Calculated properties

We ran DFT-PBEsol on a (0001) film of Mn3Ir (about 8 Å thick) and found that its work function is 5.13 eV. We ran PBE+D3 on chalcopyrite Ga<sub>2</sub>PAs (110) (space group #122) (13.7 Å thick) (remark: doubtful: it includes the strain energy of another functional's geometry) and found that its surface energy is 0.88 J/m2. We ran PW91 on Zn<sub>2</sub>SeTe (space group #156) and found that its hole mass (harmonic mean over directions) is 0.201 m_e, its shear modulus (Hill average) is 19.11 GPa, its Young's modulus (Hill average) is 50.41 GPa, its elastic constant C11 is 73.60 GPa and its elastic constant C12 is 37.15 GPa. When ScTaN<sub>2</sub>O (space group #65) is calculated with DFT-r2SCAN, the calculated band gap is 1.85 eV. We ran DFT (LDA) on HfTaN<sub>2</sub> (space group #187) and found that its lattice constant a is 3.000 Å and its lattice constant c is 5.477 Å. When a sheet of In4TeS3 is calculated with DFT-HSE06, the calculated band gap is 2.55 eV. When B2 CoFe (110) (10.0 Å thick) is calculated with DFT-PBE, the work function is 4.86 eV. When a neutral vacancy on the F sublattice (V<sub>F</sub>) (site 2 of 3) in Mg<sub>3</sub>ZnF<sub>8</sub> (space group #71) (36-atom simulation cell) is calculated with RPBE, the calculated widest gap near the Fermi level is 3.441 eV and the calculated gap between filled and empty levels is 0.838 eV. We ran DFT-HSE06 on a (001) film of MgO (about 8 Å thick) and found that its electron affinity is 1.34 eV. We ran rev-vdW-DF2 on a neutral W-on-S antisite defect (W<sub>S</sub>) in 2H-WS<sub>2</sub> (24-atom supercell, W-rich conditions) and found that its formation energy is 4.99 eV. When Na<sub>4</sub>ZnHg<sub>3</sub>As<sub>4</sub> (space group #121) is calculated with DFT-r2SCAN, the volume is 23.0 Å³/atom. We ran PBE+D2 on a sheet of 3R-MoSe2 (space group R3m) (2 layers) and found that its ionization potential is 5.08 eV. We ran DFT-r2SCAN on CaCd<sub>2</sub>As<sub>2</sub> (11-20) (space group #164) (8.7 Å thick) and found that its ionization potential is 4.39 eV. When Co2NiSi6 (space group Immm) is calculated with BLYP, the density of states within about 0.2 eV of the Fermi level is 0.225 states/eV per atom. When Hf<sub>3</sub>ZrO<sub>8</sub> (space group #121) is calculated with DFT-PBE (remark: doubtful), the mean distance to the nearest neighbour is 2.064 Å. When a P substitutional on Si (P<sub>Si</sub>) (next to 2 C) in Si<sub>3</sub>C (space group #115) (with 8.33% phosphorus) is calculated with DFT-PBE, the lattice constant a is 3.464 Å, the lattice constant c is 4.971 Å, the mean distance from the doped site to its 2 nearest neighbours is 2.039 Å and the change in volume per atom is -0.092 %. When a Cl substitutional on S (Cl<sub>S</sub>) (next to 3 Mo) in TaMoS<sub>4</sub> (space group #187) (with 6.25% chlorine) is calculated with PBE+D3(BJ), the density of states within about 0.4 eV of the Fermi level is 0.436 states/eV per atom. In the lab, ZnSe (F-43m) shows a band gap of 2.58 eV (298 K, direct). When zinc-blende ZnSe (space group #216) is calculated with HSEsol, the calculated band gap is 2.38 eV. In experiments on Ti (hcp, P63/mmc), the work function is 4.33 eV. We ran DFT-r2SCAN on omega-Ti (10-10) (12.9 Å thick) and found that its work function is 3.60 eV. We ran DFT (LDA) on CdBiS<sub>2</sub>Cl (001) (space group #62) (12.5 Å thick) and found that its ionization potential is 5.27 eV. We ran DFT-r2SCAN on SiGe (010) (space group #38) (H-terminated 5.9 Å slab) and found that its electron affinity is 3.21 eV. Measurements on AlPO4 (berlinite, P3121) find a shear modulus of 33 GPa (298 K, isotropic average, constant electric field). Measurements on AlPO4 (α-quartz type, P3121) find a Poisson's ratio of 0.09 (298 K, Hill average from single-crystal constants, ultrasonic pulse), a longitudinal speed of sound of 5.29 km/s (298 K, Hill average from single-crystal constants, ultrasonic pulse), a transverse speed of sound of 3.55 km/s (298 K, Hill average from single-crystal constants, ultrasonic pulse) and a Debye temperature of 492.5 K (298 K, from elastic constants, ultrasonic pulse). We ran MACE-MPA-0 (machine-learned potential) on low-cristobalite AlPO<sub>4</sub> and found that its shear modulus (Hill average) is 30.37 GPa, its Young's modulus (Hill average) is 55.06 GPa, its Poisson's ratio (Hill average) is -0.094, its longitudinal speed of sound in a polycrystal is 5.159 km/s, its transverse speed of sound in a polycrystal is 3.800 km/s and its elastic Debye temperature is 483.2 K. We ran r2SCAN+D3(BJ) on a sheet of 3R-TaS2 (space group R3m) (2 layers) and found that its mean distance to the nearest neighbour is 2.468 Å, its height between the outermost atoms is 9.229 Å and its mean spacing of the layers is 6.123 Å. We ran DFT-PBEsol on a neutral Nb vacancy in VNbO4 (space group P21/c) (36-atom cell, from the pure elements) (remark: doubtful) and found that its formation energy is 4.08 eV. We ran mBJ on an In substitutional on Zn (In<sub>Zn</sub>) in MgZnF<sub>4</sub> (space group #65) (substituted fraction x = 1/4) (remark: doubtful) and found that its net spin moment of the cell is 1 μB. We ran DFT-PBEsol on Nb5SbO6 (space group I4/mmm) and found that its formation energy is -1.81 eV/atom. We ran DFT-PBEsol on a neutral Sb-on-Cu antisite defect (Sb<sub>Cu</sub>) in La<sub>2</sub>PdCuSb<sub>4</sub> (space group #115) (32-atom simulation cell) and found that its density of states within about 0.4 eV of the Fermi level is 0.408 states/eV per atom. When the (100) surface of C49 TiSi2 (space group Cmcm) (5.3 Å film) is calculated with DFT-PBEsol, the density of states within about 0.2 eV of the Fermi level is 0.821 states/eV per atom. When a neutral vacancy on the La sublattice (V<sub>La</sub>) in LaFeSi (space group #129) (24-atom supercell, elemental reference states) is calculated with DFT-r2SCAN, the formation energy is 3.07 eV. When a Mn substitutional on Zn (Mn<sub>Zn</sub>) in MgCdZnO<sub>3</sub> (space group #156) (substituted fraction x = 1/4) is calculated with DFT-PBE, the calculated widest gap near the Fermi level is 0.653 eV and the calculated gap between filled and empty levels is 0.000 eV. When N substituting for C (next to 4 Si) in NbSi4C5 (space group Cm) (1 in 25) is calculated with DFT-r2SCAN, the density of states within about 0.4 eV of the Fermi level is 0.203 states/eV per atom. Measurements on NiO (Fm-3m) find a = 4.168 Å (NaCl type, defective or distorted structure). When rock-salt NiO is calculated with DFT-PBEsol (remark: not the ground state), the lattice constant a is 4.113 Å.